First-principles data

crystal; case; theory; remark; adsorption-induced vacuum level shift ΔE_vac (relative to the surface without adsorbate) [eV]
hydroxylated m-HfO2(-111) slab with 2.3 singly coordinated and 2.3 bridge-bonded OH groups per nm² of surface; adsorbed product of the step Co(CO)3(NO) → Co(CO)2(NO)* + CO, θ = 0.76 nm⁻²; r2SCAN on r2SCAN+rVV10 geometries; the product may have lower forms; 0.37
hydroxylated β-Ga2O3(010), with 5.8 terminal OH and 5.8 bridging OH per nm²; adsorbed product of the step O-H* + Ta(NMe2)5 → O-Ta(NMe2)4* + HNMe2, coverage 0.73 per nm²; r2SCAN on r2SCAN+rVV10 geometries; the product may have lower forms; -0.20
chlorinated α-Al2O3(0001), with 5.1 terminal Cl and 5.1 bridging OH per nm²; adsorbed product of the step O-H* + AlMe2(OiPr) → O-AlMe(OiPr)* + CH4, coverage 0.73 per nm²; r2SCAN on r2SCAN+rVV10 geometries; the product may have lower forms; -0.70
β-Si3N4(0001) with 6.0 Si-H and 6.0 NH per nm²; reacted O2 (turned into HO2 (with H from the slab, on Si)), θ = 0.67 nm⁻²; r2SCAN on r2SCAN+rVV10 geometries; other products may be lower; 0.41
(101)-oriented α-cristobalite SiO2 with surface concentrations of 2.4 × 10¹⁴ OSi(CH3)3/cm² and 2.4 × 10¹⁴ OH/cm²; intact adsorbed Zr(NEtMe)4, θ = 0.61 nm⁻²; r2SCAN on r2SCAN+rVV10 geometries; one of several forms of this termination; 0.09
hydroxylated (0001) slab of wurtzite ZnO (bridging OH: 5.6 nm⁻²); adsorbed product of the step O-InEt2* + H2O → O-InEt(OH)* + C2H6 (earlier: InEt3 binds at O-H and loses Et as C2H6), θ = 0.92 nm⁻²; r2SCAN on r2SCAN+rVV10 geometries; "the slab has an unscreened polarization field; the product may have lower forms"; 0.71
hydroxylated (001) surface of anatase TiO2 with 4.7 terminal OH groups per nm²; intact adsorbed BF3, θ = 0.78 nm⁻²; r2SCAN on r2SCAN+rVV10 geometries; the real surface's full reconstruction is left out; 0.70
hydroxylated hexagonal La2O3(0001) (10.0 OH/nm²); adsorbed product of the step O-H* + O-Zr(NMe2)3* → (O)2Zr(NMe2)2* + HNMe2 (earlier: Zr(NMe2)4 binds at O-H and loses NMe2 as HNMe2), θ = 0.83 nm⁻²; r2SCAN on r2SCAN+rVV10 geometries; "one of several forms of this termination; the surface is metastable, as it has a lower form; the product may have lower forms"; 0.70
bare MgO (100) substrate; intact adsorbed SiH2(NHtBu)2, θ = 0.71 nm⁻²; r2SCAN on r2SCAN+rVV10 geometries; -; -0.10
bare Si(111), with adatoms and rest atoms (2×2); reacted SiCl4 (split into Cl3Si (on Si) and Cl (on Si)), θ = 0.65 nm⁻²; r2SCAN on r2SCAN+rVV10 geometries; "the real surface's full reconstruction is left out; other products may be lower"; 0.25
hydroxylated (111) surface of bixbyite-type Y2O3 with a bridging OH coverage of 3.1 nm⁻²; reacted HfCl4 (split into Cl3Hf (on O and Y) and Cl (on Y)), θ = 0.52 nm⁻²; r2SCAN on r2SCAN+rVV10 geometries; other products may be lower; 1.46